Simulation summary

A vacancy of O next to a vacancy of O in α-quartz SiO2 [P3221] (net spin 1 μB at charge +1 and 0 μB at charge 0, in a metastable form at charge +1) was studied in HISS (remark: one charge is never the lowest (negative U); the carrier changes its orbital on the way; such barriers missed their lab check, and real ones can be far lower), where its Marcus capture barrier (hole capture at charge 0) equals 0.00 eV.
Within DD-r²SCAN, the C_O defect in bixbyite indium oxide (net spin 1 μB at charge +5 and 0 μB at charge +4, in a metastable form at charge +4) (remark: it has rearranged away from the named sites; one charge is never the lowest (negative U); the same atoms are lower as another defect; an unsure charge correction; from an extrapolated curve; such barriers missed their lab check, and real ones can be far lower) is found to have a Marcus capture barrier (electron capture at charge +5) of 0.23 eV.
The Re_Ga defect in beta-gallium oxide (on the Ga site with 6 O neighbours at a mean 2.00 Å, net spin 2 μB at charge +2 and 3 μB at charge +1) was studied in r2SCAN (remark: such barriers missed their lab check, and real ones can be far lower), where its Marcus capture barrier (electron capture at charge +2) equals 0.27 eV.